DFT (r2SCAN) predicts that CsUO$_{3}$Cl (No. 11) has a calculated minimum direct band gap of 2.10 eV.